the reaction Ir(CH2CHCH2)3* + O* → Ir(CH2CHCH2)2* + CH2CH(CH2)O* on Ir(100) by optB88-vdW//rev-vdW-DF2 (remark: the same calculation in rev-vdW-DF2 missed its lab check; only an estimate, as no saddle converged) → energy barrier measured from the isolated adsorbed reactants 0.29 eV